When ZrMgY2O6 (P21/c) is calculated with r2SCAN, the energy separation between the two highest valence bands is 0.04 eV.